Formula & Case & Theory & Remark & Quadrupole coupling C_Q of ⁷¹Ga [MHz] \\
\hline
a-InGaZnO₄ & Ga atom (bonded to 4 O; 3.67 Å from the defect) at an O vacancy holding one H (charge -1; as H on metal; the missing O was bonded to 1 In and 3 Ga; nearest metals Ga at 2.0 Å, Ga at 2.2 Å, Ga at 2.5 Å, In at 2.5 Å and In at 2.9 Å) & HSE06 on r2SCAN geometries & such values missed their lab check; a learned potential made the glass; metals trap two of the electrons, and in HSE06 such forms are almost never as stable as charge +1 & 19.0 \\